Computed values

[r²SCAN] BiRuO4 [Cmcm]: bismuth 6s occupation number per atom = 1.8, normalized first moment of the occupied Bi 6s projected density of states about the VBM = -9.03 eV, bismuth 6p occupation number per atom = 1.3, normalized first moment of the occupied Bi 6p projected density of states about the VBM = -4.29 eV, ruthenium 4d occupation number per atom = 5.6, normalized first moment of the occupied Ru 4d projected density of states about the VBM = -4.66 eV
[r²SCAN] CsO₅SeV [P2₁]: cesium 5p occupation number per atom = 6.0, normalized first moment of the occupied Cs 5p projected density of states about the VBM = -5.55 eV, vanadium 3d occupation number per atom = 3.0, normalized first moment of the occupied V 3d projected density of states about the VBM = -2.58 eV, selenium 4p occupation number per atom = 2.1, normalized first moment of the occupied Se 4p projected density of states about the VBM = -4.51 eV
[r²SCAN] Ca₂Pd₈PtSr [R-3m]: palladium 4d occupation number per atom = 9.4, centre of gravity of the occupied Pd 4d states with respect to the Fermi energy = -2.59 eV, platinum 5d occupation number per atom = 9.2, centre of gravity of the occupied Pt 5d states with respect to the Fermi energy = -3.08 eV
[r²SCAN] Y3Ru2Pd [P4/mmm]: yttrium 4d occupation number per atom = 2.0, centre of gravity of the occupied Y 4d states with respect to the Fermi energy = -1.97 eV, ruthenium 4d occupation number per atom = 7.5, centre of gravity of the occupied Ru 4d states with respect to the Fermi energy = -1.53 eV, palladium 4d occupation number per atom = 9.3, centre of gravity of the occupied Pd 4d states with respect to the Fermi energy = -3.27 eV
[r²SCAN] Ca2Rh2Zn3Ga [Cm]: rhodium 4d occupation number per atom = 8.8, centre of gravity of the occupied Rh 4d states with respect to the Fermi energy = -2.26 eV, zinc 3d occupation number per atom = 10, centre of gravity of the occupied Zn 3d states with respect to the Fermi energy = -7.27 eV, gallium 4s occupation number per atom = 1.5, centre of gravity of the occupied Ga 4s states with respect to the Fermi energy = -6.56 eV
[r²SCAN] La₂MoO₆ [I-42m]: oxygen 2p occupation number per atom = 4.7, normalized first moment of the occupied O 2p projected density of states about the VBM = -1.64 eV
[r2SCAN+rVV10] CeSe₃TlZn [Cmcm]: thallium 6s occupation number per atom = 1.9, normalized first moment of the occupied Tl 6s projected density of states about the VBM = -5.27 eV, thallium 6p occupation number per atom = 0.9, cerium 5d occupation number per atom = 1.8, cerium 4f occupation number per atom = 1.3, normalized first moment of the occupied Ce 4f projected density of states about the VBM = -0.25 eV
[r2SCAN+rVV10] C₁₄H₁₁Cl₃N₄O₂ [P-1]: nitrogen 2p occupation number per atom = 3.3, normalized first moment of the occupied N 2p projected density of states about the VBM = -5.30 eV, chlorine 3p occupation number per atom = 5.0, normalized first moment of the occupied Cl 3p projected density of states about the VBM = -3.64 eV